Relaxed structures from a DFT study of C on Bi's site in BiSbTe3 (P2/m)

They can include metastable forms and reference structures, such as a clean host or a free molecule. Learned potentials proposed many of the starting structures, and made any amorphous part.

A periodic cell (Bi9CSb10Te30, charge -1), relaxed in r2SCAN+rVV10 with forces of up to 0.10 eV/Å left:
50
Lattice="-7.5259 8.6777 0.0044 5.0161 4.3389 10.3884 2.5098 8.6777 -10.3928" pbc="T T T"
Sb 1.353 10.756 -8.482
Bi -2.43 13.155 -8.394
Te 4.002 10.428 -6.791
Te -3.514 15.64 -6.83
Te 0.118 8.669 -6.727
Te 0.146 12.967 -6.742
Te -1.218 6.497 -3.759
Te -1.208 10.864 -3.755
Te 2.429 8.668 -3.686
Te -5.099 13.05 -3.7
Te 2.469 12.97 -3.697
Te -1.208 15.152 -3.725
Bi -2.479 8.681 -2.058
Sb -6.35 10.852 -2.126
Sb 1.226 6.507 -1.983
Sb 1.253 10.845 -1.993
Sb 1.228 15.125 -2.039
Bi -2.482 17.308 -2.018
Bi -2.565 12.921 -1.889
Bi 5.13 13.005 -1.923
Te -3.816 6.569 -0.05
Te -0.017 4.341 -0.008
Te 3.742 6.493 0.022
Te -7.423 8.662 -0.003
Te -0.001 8.668 -0.003
Te -3.806 10.793 0.009
Te 3.776 10.844 0.049
Te 0.011 12.995 -0.005
Te 0.035 17.363 -0.023
Te 3.774 15.187 0.051
Sb -1.353 6.493 1.91
Sb -1.421 10.822 1.895
Sb 6.388 10.967 1.891
Bi 2.508 4.256 2.01
Sb -1.223 15.23 2.014
Bi 2.476 8.683 2.108
Bi 2.47 13.01 2.079
C -4.999 8.715 2.593
Te -2.93 8.681 3.484
Te 1.128 6.461 3.729
Te 5.16 8.693 3.681
Te -2.428 12.996 3.663
Te 1.221 15.273 3.748
Te 1.145 10.824 3.76
Te 3.765 6.499 6.619
Te -0.085 13.037 6.649
Te -0.13 8.666 6.657
Te -3.727 10.836 6.65
Sb -1.275 10.812 8.346
Bi 2.431 8.746 8.445

A periodic cell (Bi9CSb10Te30, charge +1), relaxed in r2SCAN+rVV10:
50
Lattice="-7.5259 8.6777 0.0044 5.0161 4.3389 10.3884 2.5098 8.6777 -10.3928" pbc="T T T"
Sb 1.23 10.71 -8.495
Bi -2.407 13.107 -8.408
C -2.521 17.383 -7.069
Te 0.154 12.92 -6.761
Te -3.578 15.607 -6.755
Te 0.066 8.648 -6.724
Te 3.947 10.469 -6.7
Te -1.207 6.509 -3.765
Te -1.213 10.87 -3.761
Te -1.191 15.186 -3.784
Te 2.445 8.693 -3.691
Te 2.453 12.978 -3.731
Te -5.097 13.073 -3.726
Sb -6.323 10.769 -2.213
Sb 1.235 15.164 -2.134
Bi -2.449 17.327 -2.062
Sb 1.231 6.521 -1.999
Bi -2.474 8.683 -2.035
Sb 1.221 10.845 -2.046
Bi 5.154 12.979 -2.019
Bi -2.585 12.939 -1.934
Te -3.782 6.54 -0.06
Te -7.452 8.66 -0.057
Te -0.002 4.365 0.01
Te 3.739 6.493 0.046
Te -0.003 8.678 -0.01
Te -3.78 10.826 -0.022
Te -0.016 12.98 0.034
Te 0.054 17.356 -0.027
Te 3.775 10.87 0.053
Te 3.763 15.191 0.086
Sb -1.257 6.349 1.837
Sb 6.221 10.934 1.842
Sb -1.351 10.954 1.849
Bi 2.598 4.316 1.988
Sb -1.207 15.281 2.031
Bi 2.444 8.679 2.095
Bi 2.424 13.012 2.104
Te -2.96 8.666 3.431
Te 1.161 6.429 3.718
Te 5.128 8.73 3.681
Te -2.395 13.047 3.678
Te 1.116 10.819 3.767
Te 1.227 15.291 3.772
Te 3.796 6.494 6.562
Te -0.101 8.647 6.638
Te -3.692 10.826 6.616
Te -0.055 13.002 6.612
Bi 2.482 8.749 8.417
Sb -1.25 10.799 8.369

A periodic cell (Bi9CSb10Te30, atomic moments summing to 0.6 μB), relaxed in r2SCAN+rVV10 with forces of up to 0.12 eV/Å left:
50
Lattice="-7.5259 8.6777 0.0044 5.0161 4.3389 10.3884 2.5098 8.6777 -10.3928" pbc="T T T"
Sb 1.275 10.736 -8.499
Bi -2.422 13.13 -8.413
C -2.481 17.389 -7.06
Te 0.151 12.932 -6.768
Te 0.089 8.651 -6.736
Te 3.974 10.471 -6.681
Te -3.54 15.606 -6.729
Te -1.23 6.507 -3.779
Te -1.209 10.865 -3.763
Te -1.196 15.166 -3.757
Te 2.429 8.685 -3.687
Te 2.456 12.972 -3.73
Te -5.096 13.077 -3.729
Sb -6.321 10.802 -2.181
Sb 1.236 15.156 -2.102
Sb 1.225 6.511 -2.007
Bi -2.484 8.684 -2.048
Sb 1.245 10.849 -2.029
Bi 5.142 12.997 -1.985
Bi -2.466 17.315 -2.037
Bi -2.574 12.935 -1.93
Te -3.791 6.551 -0.061
Te -7.429 8.663 -0.053
Te 0.05 17.359 -0.053
Te -0.022 4.349 -0.011
Te 3.728 6.49 0.029
Te -0.009 8.677 -0.011
Te -3.799 10.805 -0.023
Te 3.785 10.853 0.044
Te -0.015 12.994 0.012
Te 3.768 15.185 0.07
Sb -1.287 6.399 1.84
Sb -1.377 10.906 1.843
Sb 6.295 10.938 1.861
Bi 2.549 4.277 1.984
Sb -1.22 15.251 2.009
Bi 2.451 8.682 2.09
Bi 2.444 13.012 2.079
Te -2.906 8.679 3.492
Te 1.151 6.436 3.709
Te 5.148 8.723 3.669
Te -2.412 13.03 3.652
Te 1.224 15.282 3.748
Te 1.113 10.823 3.752
Te 3.791 6.493 6.576
Te -0.128 8.653 6.635
Te -3.703 10.836 6.641
Te -0.07 13.027 6.617
Bi 2.454 8.742 8.401
Sb -1.265 10.81 8.364

A periodic cell (Bi9CSb10Te30, charge -1), relaxed in r2SCAN+rVV10:
50
Lattice="-7.5259 8.6777 0.0044 5.0161 4.3389 10.3884 2.5098 8.6777 -10.3928" pbc="T T T"
Sb 1.315 10.775 -8.499
Bi -2.45 13.149 -8.405
C -2.438 17.378 -6.947
Te 0.106 8.654 -6.754
Te 0.142 12.943 -6.777
Te -3.506 15.599 -6.667
Te 4.001 10.457 -6.645
Te -1.261 6.501 -3.795
Te -1.208 10.863 -3.765
Te 2.419 8.682 -3.689
Te 2.458 12.965 -3.732
Te -5.094 13.091 -3.734
Te -1.19 15.153 -3.741
Bi -2.496 8.688 -2.058
Sb -6.329 10.832 -2.136
Sb 1.251 15.161 -2.067
Sb 1.221 6.507 -2.03
Sb 1.279 10.853 -2.008
Bi 5.128 13.011 -1.965
Bi -2.473 17.302 -2.014
Bi -2.557 12.929 -1.938
Te -0.038 4.338 -0.051
Te -3.796 6.554 -0.056
Te -7.414 8.664 -0.057
Te 0.05 17.357 -0.081
Te 3.717 6.491 0.01
Te -0.02 8.675 -0.017
Te -3.823 10.79 -0.026
Te 3.785 10.837 0.024
Te -0.015 13.005 -0.011
Te 3.771 15.169 0.05
Sb -1.307 6.438 1.838
Sb -1.383 10.881 1.833
Sb 6.358 10.928 1.885
Bi 2.495 4.252 1.977
Sb -1.229 15.228 1.981
Bi 2.451 8.684 2.077
Bi 2.466 13.012 2.052
Te -2.859 8.676 3.537
Te 5.159 8.716 3.649
Te -2.433 13.024 3.624
Te 1.14 6.448 3.701
Te 1.105 10.826 3.738
Te 1.221 15.265 3.724
Te 3.777 6.495 6.581
Te -0.156 8.66 6.618
Te -0.088 13.059 6.623
Te -3.695 10.835 6.658
Bi 2.428 8.735 8.382
Sb -1.269 10.827 8.353

A periodic cell (Bi19CSb20Te60, charge -1), relaxed in r2SCAN+rVV10:
100
Lattice="10.0357 4.3389 -10.3972 -2.5098 13.0166 10.3928 12.5419 4.3389 10.384" pbc="T T T"
Te 11.48 6.101 -6.781
Te 7.631 4.347 -6.743
Te 9.975 4.338 -3.664
Te 6.329 6.474 -3.722
Te 13.868 6.514 -3.71
Te 9.976 8.626 -3.7
Sb 8.729 6.5 -1.987
Sb 16.309 6.531 -1.998
Bi 12.546 8.698 -2.017
Sb 8.75 10.835 -2.024
Bi 4.964 4.244 -1.919
Te 3.698 2.079 -0.028
Te 7.494 4.309 0.023
Te 3.742 6.486 0.015
Te 7.526 8.682 -0.001
Te 15.049 8.683 0.012
Te 11.265 10.871 0.021
Te 18.843 10.864 0.029
Te 7.526 13.021 -0.049
Te 11.269 6.506 0.054
Sb 21.422 10.751 1.9
Sb 13.653 15.213 1.902
Sb 6.397 15.305 1.91
Bi 2.521 4.203 1.986
Sb 6.267 6.508 1.998
Sb 13.79 6.497 1.992
Bi 17.55 8.674 2.027
Sb 6.293 10.891 2.022
Sb 13.8 10.855 1.991
Bi 10.048 13.152 1.965
Bi 9.974 4.309 2.061
Bi 2.482 8.645 2.059
Bi 10.004 8.709 2.057
Bi 17.551 13.042 2.071
C 10.004 17.368 2.652
Te 12.067 17.363 3.541
Te 8.982 15.608 3.605
Te 5.059 4.33 3.671
Te 1.186 6.421 3.745
Te 5.084 8.687 3.695
Te 12.602 8.692 3.693
Te 8.72 10.944 3.745
Te 12.586 13.043 3.653
Te 20.182 12.971 3.673
Te 5.153 13.071 3.68
Te 16.147 15.208 3.739
Te 8.689 6.513 3.767
Te 16.247 6.512 3.755
Te 16.238 10.854 3.755
Te 11.328 6.509 6.624
Te 3.823 10.829 6.62
Te 11.344 10.861 6.635
Te 3.834 15.21 6.627
Te 18.863 15.161 6.615
Te 7.475 4.337 6.744
Te 3.812 6.512 6.674
Te -0.06 8.659 6.684
Te 7.448 8.68 6.697
Te 14.985 8.686 6.682
Te 14.979 13.017 6.705
Te 7.476 13.054 6.683
Te 11.358 15.195 6.676
Te 14.934 17.346 6.685
Sb 13.766 6.533 8.318
Sb -1.285 10.827 8.322
Bi 2.521 13.024 8.296
Bi 17.55 17.336 8.332
Sb 6.238 6.496 8.372
Bi 10.028 8.693 8.369
Sb 6.247 10.861 8.381
Sb 13.77 10.852 8.387
Bi 10.037 13.027 8.38
Bi 17.574 12.981 8.359
Sb 6.251 15.19 8.391
Sb 13.783 15.18 8.429
Bi 10.045 17.365 8.414
Bi 10.152 4.346 8.473
Bi 2.463 8.774 8.462
Te 5.007 8.726 10.421
Te 12.548 8.666 10.356
Te 8.759 10.843 10.388
Te 1.2 10.933 10.356
Te -2.401 13.02 10.382
Te 4.977 13.019 10.37
Te 12.539 13.007 10.397
Te 8.763 15.182 10.408
Te 16.303 15.174 10.405
Te 12.555 17.351 10.427
Te 16.347 19.522 10.414
Sb 3.591 15.153 12.323
Sb 11.289 10.803 12.41
Sb 11.287 15.174 12.388
Bi 15.081 17.348 12.45
Bi 7.449 13.012 12.453
Te 10.077 12.997 14.082
Te 6.098 15.151 14.142
Te 10.076 17.347 14.082
Te 13.724 15.177 14.152
Te 8.812 15.181 17.015
Te 12.464 17.354 17.026

A periodic cell (Bi19CSb20Te60, charge +1), relaxed in r2SCAN+rVV10:
100
Lattice="10.0357 4.3389 -10.3972 -2.5098 13.0166 10.3928 12.5419 4.3389 10.384" pbc="T T T"
Te 7.598 4.333 -6.782
Te 11.47 6.117 -6.772
Te 6.351 6.478 -3.764
Te 13.871 6.491 -3.762
Te 10.016 8.615 -3.75
Te 9.98 4.332 -3.694
Sb 8.772 6.545 -2.086
Sb 16.271 6.489 -2.079
Bi 12.574 8.666 -2.055
Bi 4.978 4.243 -1.973
Sb 8.754 10.868 -2.037
Te 3.738 2.099 -0.071
Te 7.539 12.996 -0.103
Te 7.508 4.3 0.021
Te 3.753 6.476 0.007
Te 11.291 6.51 0.018
Te 7.538 8.681 -0.026
Te 15.068 8.679 -0.027
Te 18.866 10.846 0.022
Te 11.277 10.874 0.002
Sb 21.284 10.756 1.793
Sb 13.772 15.068 1.806
Sb 6.244 15.282 1.836
Bi 2.594 4.271 1.923
Bi 10.116 13.078 1.925
Sb 13.805 6.481 1.96
Sb 6.3 6.56 1.993
Bi 2.504 8.658 2.038
Bi 10.014 8.697 2.035
Bi 17.504 8.651 2.042
Sb 13.819 10.788 2.005
Sb 6.307 10.889 1.978
Bi 10.025 4.325 2.053
Bi 17.577 13.032 2.058
C 10.025 17.356 3.339
Te 12.09 17.355 3.496
Te 5.108 4.364 3.634
Te 20.192 12.944 3.64
Te 12.629 13.005 3.63
Te 5.141 13.072 3.645
Te 8.962 15.575 3.626
Te 1.213 6.416 3.704
Te 5.105 8.708 3.682
Te 12.613 8.67 3.687
Te 8.74 10.941 3.712
Te 16.168 15.187 3.708
Te 8.715 6.525 3.756
Te 16.243 6.486 3.752
Te 16.243 10.842 3.76
Te 3.815 6.493 6.604
Te 11.355 6.498 6.591
Te -0.045 8.643 6.645
Te 7.473 8.671 6.647
Te 3.841 10.828 6.587
Te 11.359 10.853 6.611
Te 3.849 15.201 6.596
Te 18.882 15.158 6.574
Te 14.941 17.334 6.646
Te 7.494 4.309 6.668
Te 14.998 8.679 6.654
Te 7.492 13.048 6.663
Te 14.99 13.011 6.683
Te 11.373 15.178 6.651
Sb 6.242 6.442 8.203
Sb 13.794 6.519 8.296
Bi 10.055 8.687 8.331
Sb -1.257 10.836 8.29
Sb 6.262 10.861 8.35
Bi 2.54 13.022 8.273
Bi 17.598 12.999 8.31
Bi 17.579 17.331 8.297
Bi 10.195 4.328 8.404
Bi 2.47 8.78 8.407
Sb 13.775 10.839 8.363
Bi 10.055 13.016 8.359
Sb 6.259 15.166 8.361
Sb 13.794 15.171 8.399
Bi 10.039 17.329 8.39
Te 12.562 8.657 10.329
Te 1.237 10.901 10.314
Te -2.418 13.001 10.331
Te 5.01 13.005 10.331
Te 5.03 8.718 10.407
Te 8.776 10.827 10.372
Te 12.554 12.998 10.383
Te 8.777 15.179 10.389
Te 16.32 15.168 10.38
Te 12.569 17.351 10.392
Te 16.373 19.511 10.411
Sb 3.711 15.294 12.228
Sb 11.312 10.796 12.359
Bi 7.474 13 12.414
Sb 11.296 15.154 12.376
Bi 15.061 17.318 12.437
Te 10.092 12.984 14.054
Te 6.134 15.169 14.101
Te 13.731 15.161 14.146
Te 10.105 17.345 14.074
Te 8.84 15.169 16.967
Te 12.484 17.343 16.996

A periodic cell (Bi19CSb20Te60, atomic moments summing to 0.5 μB), relaxed in r2SCAN+rVV10:
100
Lattice="10.0357 4.3389 -10.3972 -2.5098 13.0166 10.3928 12.5419 4.3389 10.384" pbc="T T T"
Te 7.614 4.343 -6.774
Te 11.473 6.121 -6.743
Te 6.344 6.48 -3.757
Te 9.979 4.337 -3.68
Te 13.874 6.507 -3.727
Te 9.998 8.621 -3.721
Bi 4.976 4.249 -1.964
Sb 8.751 6.524 -2.041
Sb 16.29 6.509 -2.041
Bi 12.563 8.681 -2.032
Sb 8.75 10.851 -2.032
Te 3.725 2.093 -0.062
Te 7.532 13.007 -0.083
Te 7.498 4.301 0.019
Te 3.749 6.476 0.005
Te 11.279 6.507 0.031
Te 7.533 8.685 -0.02
Te 15.062 8.678 -0.019
Te 18.861 10.849 0.023
Te 11.271 10.876 0.008
Sb 21.342 10.755 1.826
Sb 13.72 15.137 1.833
Bi 2.557 4.232 1.94
Bi 10.082 13.112 1.931
Sb 6.309 15.289 1.857
Sb 6.284 6.532 1.986
Sb 13.798 6.486 1.968
Bi 2.495 8.648 2.039
Bi 10.009 8.702 2.037
Bi 17.527 8.66 2.027
Sb 13.811 10.822 1.99
Sb 6.299 10.886 1.993
Bi 9.997 4.315 2.052
Bi 17.563 13.034 2.056
C 10.029 17.357 3.264
Te 5.085 4.346 3.637
Te 12.61 13.022 3.628
Te 20.189 12.953 3.646
Te 8.967 15.572 3.65
Te 12.115 17.353 3.558
Te 1.204 6.411 3.714
Te 16.243 6.496 3.747
Te 5.094 8.694 3.682
Te 12.61 8.679 3.68
Te 8.734 10.943 3.719
Te 5.148 13.069 3.656
Te 16.157 15.192 3.717
Te 8.703 6.519 3.754
Te 16.241 10.846 3.752
Te 3.818 6.498 6.63
Te 11.344 6.504 6.601
Te 3.835 10.827 6.595
Te 11.352 10.856 6.617
Te 3.842 15.204 6.603
Te 18.874 15.158 6.588
Te 7.483 4.321 6.692
Te -0.053 8.647 6.658
Te 7.462 8.679 6.663
Te 14.992 8.682 6.658
Te 14.983 13.013 6.688
Te 7.487 13.053 6.669
Te 11.368 15.184 6.668
Te 14.939 17.338 6.662
Sb 6.242 6.466 8.271
Sb 13.783 6.524 8.294
Bi 10.041 8.692 8.343
Sb -1.27 10.828 8.299
Bi 2.533 13.021 8.276
Bi 17.585 12.988 8.326
Bi 17.564 17.331 8.307
Bi 10.172 4.336 8.426
Bi 2.469 8.771 8.424
Sb 13.772 10.846 8.368
Sb 6.255 10.86 8.362
Bi 10.047 13.019 8.367
Sb 6.258 15.179 8.369
Sb 13.789 15.173 8.413
Bi 10.043 17.343 8.406
Te 12.557 8.66 10.331
Te 1.222 10.914 10.327
Te -2.413 13.008 10.345
Te 4.997 13.011 10.343
Te 5.018 8.72 10.404
Te 8.767 10.831 10.375
Te 12.549 13.001 10.382
Te 8.77 15.178 10.394
Te 16.316 15.169 10.388
Te 12.565 17.349 10.405
Te 16.369 19.516 10.412
Sb 3.653 15.224 12.256
Sb 11.302 10.795 12.378
Bi 7.462 13.001 12.432
Sb 11.292 15.161 12.377
Bi 15.072 17.33 12.438
Te 10.086 12.986 14.062
Te 6.111 15.156 14.113
Te 13.73 15.163 14.142
Te 10.092 17.344 14.071
Te 8.829 15.173 16.984
Te 12.477 17.345 17.003

A periodic cell (Bi9CSb10Te30, charge -1), relaxed in r2SCAN+rVV10 with forces of up to 0.10 eV/Å left:
50
Lattice="-7.5259 8.6777 0.0044 5.0161 4.3389 10.3884 2.5098 8.6777 -10.3928" pbc="T T T"
Sb 1.213 10.866 -8.457
Bi -2.496 13.203 -8.461
Te 3.817 10.377 -7.026
Te -3.708 15.682 -7.033
Te 0.062 8.676 -6.731
Te 0.089 13.058 -6.706
Te -1.18 6.49 -3.774
Te -1.202 10.862 -3.777
Te -1.206 15.161 -3.756
Te 2.43 8.674 -3.714
Te -5.083 13.029 -3.695
Te 2.487 12.969 -3.738
Bi -2.482 8.657 -2.099
Bi -2.483 17.327 -2.067
Sb 1.234 6.488 -1.98
Sb 1.236 10.806 -2.007
Sb -6.309 10.855 -1.985
Bi 5.044 13.014 -2.002
Sb 1.195 15.141 -2.036
Bi -2.58 12.899 -1.897
Te 0.003 4.32 -0.051
Te -3.781 6.589 -0.045
Te 0.024 8.672 -0.023
Te -3.741 10.748 0.01
Te 3.745 10.841 0.001
Te 0.035 13.037 -0.041
Te -3.764 15.166 0.007
Te 3.756 15.216 0.006
Te 0.002 17.335 -0.024
Te -7.335 8.681 0.202
Bi 2.509 4.196 1.911
Sb 6.201 10.855 1.946
C -5.778 8.699 1.964
Sb -1.316 10.771 2.047
Bi 2.446 13.033 2.046
Sb -1.218 15.165 1.984
Sb -1.264 6.611 2.089
Bi 2.48 8.662 2.057
Te -2.504 8.687 3.63
Te 1.237 6.429 3.741
Te 5.151 8.664 3.69
Te -2.451 12.948 3.681
Te 1.224 15.273 3.725
Te 1.239 10.839 3.77
Te -3.734 10.855 6.637
Te 3.807 6.503 6.651
Te -0.082 8.716 6.661
Te -0.072 13.025 6.659
Bi 2.432 8.751 8.429
Sb -1.196 10.838 8.37

A periodic cell (Bi9CSb10Te30, charge -1), relaxed in r2SCAN+rVV10 with forces of up to 0.11 eV/Å left:
50
Lattice="-7.5259 8.6777 0.0044 5.0161 4.3389 10.3884 2.5098 8.6777 -10.3928" pbc="T T T"
Sb 1.403 10.764 -8.521
Bi -2.522 13.158 -8.295
Te 0.111 13.011 -6.758
Te 0.144 8.695 -6.72
Te -3.782 15.299 -6.705
Te -1.231 10.867 -3.777
Te -1.248 6.544 -3.744
Te 2.437 8.72 -3.707
Te -5.138 13.035 -3.696
Te 2.478 12.987 -3.708
Te -1.261 15.134 -3.744
Sb 1.23 6.531 -2.023
Bi -2.525 8.721 -2
Sb -6.363 10.847 -2.025
Sb 1.276 10.862 -1.995
Bi -2.507 13.017 -2.039
Sb 1.286 15.145 -2.019
Bi -2.497 17.375 -1.995
Bi 5.125 13.041 -1.909
Te -0.012 4.37 -0.034
Te 3.755 6.513 -0.013
Te -3.855 6.568 -0.015
Te -7.439 8.628 0.026
Te -0.024 8.704 -0.02
Te 3.717 10.827 -0.004
Te -0.006 13.032 -0.009
Te 3.761 15.179 -0.01
Te 0.016 17.349 -0.015
Te -3.886 10.678 0.256
Sb -1.414 6.548 1.882
C -4.618 9.297 1.941
Bi 2.473 8.692 2.049
Sb -1.23 10.945 1.955
Sb 6.408 10.885 2.031
Bi 2.525 13.063 2.046
Sb -1.224 15.254 1.998
Bi 2.509 4.453 2.061
Te 1.626 1.805 3.347
Te -2.915 8.821 3.312
Te 5.076 8.664 3.695
Te -2.411 13.044 3.697
Te 1.091 6.523 3.754
Te 1.18 10.852 3.768
Te 1.207 15.216 3.754
Te -0.152 8.655 6.639
Te -3.735 10.836 6.627
Te 3.771 6.517 6.664
Te -0.105 13.033 6.675
Sb -1.299 10.833 8.316
Bi 2.439 8.797 8.458

A periodic cell (Bi9CSb10Te30, charge +1), relaxed in HSE06:
50
Lattice="-7.5259 8.6777 0.0044 5.0161 4.3389 10.3884 2.5098 8.6777 -10.3928" pbc="T T T"
Sb 1.192 10.705 -8.506
Bi -2.388 13.101 -8.416
C -2.524 17.391 -7.067
Te 0.062 8.646 -6.766
Te 0.152 12.913 -6.793
Te -3.57 15.621 -6.78
Te 3.949 10.466 -6.717
Te -1.191 15.202 -3.762
Te -1.213 6.515 -3.732
Te 2.46 8.694 -3.67
Te -1.206 10.863 -3.73
Te -5.112 13.046 -3.682
Te 2.432 12.992 -3.698
Sb -6.318 10.755 -2.223
Sb 1.221 15.169 -2.155
Sb 1.217 10.835 -2.066
Sb 1.233 6.53 -2.003
Bi -2.464 8.679 -2.028
Bi 5.17 12.977 -2.013
Bi -2.439 17.324 -2.05
Bi -2.595 12.932 -1.914
Te -3.77 6.515 -0.073
Te -0.012 4.379 0.017
Te 3.73 6.483 0.043
Te 0 8.673 -0.011
Te -3.746 10.843 -0.02
Te -0.023 12.965 0.042
Te 0.057 17.37 -0.023
Te 3.794 10.872 0.068
Te 3.775 15.2 0.102
Sb -1.238 6.318 1.826
Sb 6.19 10.934 1.818
Sb -1.337 10.982 1.839
Bi 2.624 4.328 1.978
Sb -1.211 15.292 2.039
Bi 2.439 8.688 2.093
Bi 2.416 13.009 2.102
Te -2.981 8.684 3.418
Te -2.387 13.057 3.648
Te 1.172 6.429 3.677
Te 5.12 8.724 3.655
Te 1.218 15.279 3.736
Te 1.13 10.828 3.75
Te 3.816 6.48 6.587
Te -3.704 10.816 6.644
Te -0.058 13.003 6.631
Te -0.09 8.653 6.689
Bi 2.484 8.758 8.436
Sb -1.269 10.793 8.376
Te -2.472 12.991 10.323

A periodic cell (Bi9CSb10Te30, net moment 1 μB), relaxed in HSE06:
50
Lattice="-7.5259 8.6777 0.0044 5.0161 4.3389 10.3884 2.5098 8.6777 -10.3928" pbc="T T T"
Sb 1.254 10.738 -8.509
Bi -2.406 13.134 -8.421
C -2.489 17.396 -7.119
Te 0.087 8.654 -6.784
Te 0.148 12.934 -6.801
Te -3.536 15.614 -6.767
Te 3.973 10.473 -6.705
Te -1.225 6.505 -3.738
Te 2.447 8.682 -3.668
Te -1.196 10.864 -3.725
Te -5.113 13.05 -3.679
Te 2.435 12.988 -3.683
Te -1.197 15.186 -3.732
Sb -6.329 10.792 -2.194
Sb 1.217 15.156 -2.11
Sb 1.23 6.517 -2.008
Bi -2.468 8.681 -2.046
Sb 1.241 10.84 -2.043
Bi 5.154 12.995 -1.968
Bi -2.462 17.312 -2.022
Bi -2.577 12.933 -1.907
Te -3.776 6.525 -0.077
Te -0.029 4.37 0.005
Te 3.724 6.48 0.019
Te -0.007 8.668 -0.01
Te -3.766 10.829 -0.022
Te -0.019 12.977 0.016
Te 0.053 17.374 -0.045
Te 3.803 10.86 0.056
Te 3.785 15.196 0.087
Sb -1.281 6.386 1.835
Sb -1.381 10.906 1.84
Sb 6.278 10.948 1.837
Bi 2.558 4.283 1.979
Sb -1.225 15.258 2.017
Bi 2.45 8.687 2.085
Bi 2.435 13.008 2.071
Te -2.919 8.691 3.483
Te 5.137 8.713 3.637
Te -2.406 13.034 3.613
Te 1.154 6.444 3.672
Te 1.13 10.824 3.729
Te 1.21 15.272 3.705
Te 3.807 6.478 6.602
Te -0.071 13.03 6.648
Te -0.112 8.655 6.687
Te -3.714 10.829 6.673
Bi 2.457 8.744 8.426
Sb -1.283 10.794 8.369
Te -2.448 12.994 10.333

A periodic cell (Bi9CSb10Te30, charge -1), relaxed in HSE06:
50
Lattice="-7.5259 8.6777 0.0044 5.0161 4.3389 10.3884 2.5098 8.6777 -10.3928" pbc="T T T"
Sb 1.346 10.762 -8.489
Bi -2.425 13.163 -8.403
Te -3.509 15.659 -6.874
Te 0.127 8.67 -6.775
Te 4.003 10.422 -6.825
Te 0.135 12.981 -6.778
Te -1.214 6.502 -3.719
Te 2.44 8.66 -3.656
Te -1.197 10.86 -3.713
Te -5.119 13.03 -3.655
Te -1.207 15.168 -3.694
Te 2.445 12.988 -3.647
Bi -2.467 8.68 -2.052
Sb -6.348 10.841 -2.145
Sb 1.225 6.51 -1.977
Sb 1.26 10.84 -1.994
Sb 1.211 15.122 -2.037
Bi -2.481 17.302 -1.999
Bi -2.568 12.917 -1.868
Bi 5.141 13.006 -1.905
Te -3.803 6.547 -0.057
Te -0.023 4.354 0.003
Te 3.738 6.484 0.015
Te -7.448 8.662 0.004
Te -0.006 8.666 -0.005
Te -3.783 10.81 0.009
Te 0.009 12.985 -0.013
Te 0.036 17.369 -0.021
Te 3.787 10.849 0.053
Te 3.786 15.192 0.058
Sb -1.351 6.492 1.91
Sb -1.439 10.818 1.893
Sb 6.397 10.98 1.878
Bi 2.504 4.253 2.001
Sb -1.229 15.237 2.02
Bi 2.477 8.689 2.102
Bi 2.466 13.005 2.063
C -5.005 8.725 2.553
Te -2.95 8.689 3.451
Te 5.153 8.677 3.648
Te -2.432 12.99 3.62
Te 1.127 6.468 3.693
Te 1.157 10.824 3.73
Te 1.208 15.26 3.704
Te 3.789 6.488 6.65
Te -0.11 8.672 6.709
Te -3.725 10.832 6.688
Te -0.081 13.036 6.674
Sb -1.283 10.796 8.345
Bi 2.434 8.747 8.473

A periodic cell (Bi9CSb10Te30, charge +1), relaxed in DD-RSH-CAM:
50
Lattice="-7.5259 8.6777 0.0044 5.0161 4.3389 10.3884 2.5098 8.6777 -10.3928" pbc="T T T"
Sb 1.213 10.712 -8.497
Bi -2.395 13.105 -8.405
C -2.52 17.387 -7.062
Te 0.154 12.917 -6.771
Te -3.57 15.617 -6.754
Te 0.071 8.642 -6.743
Te 3.953 10.464 -6.693
Te -1.217 6.511 -3.756
Te -1.214 10.871 -3.757
Te -1.199 15.188 -3.779
Te 2.452 8.695 -3.689
Te 2.445 12.985 -3.723
Te -5.107 13.057 -3.708
Sb -6.322 10.761 -2.225
Sb 1.226 15.167 -2.151
Sb 1.219 10.839 -2.063
Bi -2.446 17.325 -2.061
Sb 1.232 6.526 -2.007
Bi -2.472 8.682 -2.041
Bi 5.155 12.979 -2.021
Bi -2.589 12.938 -1.927
Te -3.777 6.527 -0.07
Te -0.008 4.372 0.011
Te 3.733 6.491 0.046
Te 0 8.676 -0.01
Te -3.76 10.834 -0.022
Te -0.018 12.971 0.037
Te 0.058 17.36 -0.028
Te 3.785 10.872 0.06
Te 3.766 15.195 0.095
Sb -1.252 6.339 1.838
Sb 6.211 10.932 1.832
Sb -1.344 10.964 1.852
Bi 2.609 4.318 1.988
Sb -1.209 15.281 2.04
Bi 2.445 8.685 2.102
Bi 2.424 13.01 2.109
Te -2.968 8.676 3.433
Te 1.169 6.428 3.708
Te 5.131 8.728 3.674
Te -2.392 13.049 3.672
Te 1.119 10.822 3.774
Te 1.226 15.283 3.763
Te 3.799 6.492 6.564
Te -3.701 10.824 6.624
Te -0.059 13.002 6.603
Te -0.088 8.656 6.664
Bi 2.483 8.749 8.425
Sb -1.262 10.799 8.368
Te -2.456 12.997 10.322
